First-principles data

Compound	Space group	Case	Theory	Remark	Result	lab value
Co1 Mn1 Ti2(110) slab	P4/mmm	thickness t = 8.3 Å	GGA-PBEsol	doubtful	surface energy 2.73 J/m²	-
B1 yttrium(III) phosphide	-	-	AM05	-	shear modulus (Hill average) 63.88 GPa; Young's modulus (Hill average) 154.9 GPa; elastic constant C11 219.2 GPa; elastic constant C12 25.05 GPa; elastic constant C44 47.97 GPa	-
N5 Sc3 Y2	Immm	Si_N (next to 4 Sc and 2 Y), substituted fraction x = 1/15	r²SCAN	-	lattice constant a 3.356 Å; lattice constant b 4.760 Å; lattice constant c 16.68 Å; mean distance from the doped site to its 6 nearest neighbours 2.551 Å; change in volume per atom 4.396 %	-
Ca1 F8 Mg3	Pm-3m	-	GGA-PBE	-	highest zone-centre vibration of the computed cell 464.8 cm⁻¹	-
cubic strontium difluoride(111) slab	Fm-3m	thickness t = 6.8 Å	HSE06@PBE	-	electron affinity 1.20 eV	-
ordered Ba0.5Sr0.5TiO3	Amm2	V_O⁰ (site 2 of 4), 30-atom host supercell, chemical potentials taken from the elemental phases	GGA-PBE	-	defect formation energy 5.36 eV	-
Cd1 Cl6 Pb1 Sn1	P312	-	HSE06@PBE	-	calculated band gap 2.57 eV	-
In3NAs2	P3m1	S substituting for N, 1 in 4	GGA-PBEsol	-	substitution energy -2.58 eV	-
chalcopyrite CGSe(110) slab	I-42d	thickness t = 11.9 Å	SCAN	-	electron affinity 4.13 eV	CuGaSe2 (I-42d): electron affinity = 4 eV
ordered InAs0.25Sb0.75	P-43m	-	PET-OMAD-S+D3(BJ) (machine-learned potential)	-	energy of formation -0.01 eV per atom	-
ordered In0.5Al0.5P0.5As0.5	R3m	Mg_In, -1.5% biaxial strain in the (0001) plane (indexed on the ordered cell), 1 in 7	GGA-PBEsol	-	calculated widest gap near the Fermi level 0.768 eV; calculated gap between filled and empty levels 0.000 eV	-
CoN (cobalt mononitride)	F-43m	(110) slab, thickness t = 9.0 Å	PW91	-	density of states within about 0.2 eV of the Fermi level 0.628 states/eV per atom	-